Simulation summary

When cubic Sr2TiRuO6 (space group Fm-3m) is calculated with DFT (r2SCAN) (remark: doubtful: the cell and its end members may not have kept one structure), the excess enthalpy over a mechanical mixture of Pm-3m SrTiO3 and Pm-3m SrRuO3 is -27.00 meV per atom.